Calculated properties

Q: What does HSE06 hybrid DFT give for substitutional CH on the Se site in freestanding single-layer 1T-SnSe₂ (remark: not checked against measurements)?
A: The formation energy when neutral (from graphite, H2 gas and solid Se) is 3.45 eV.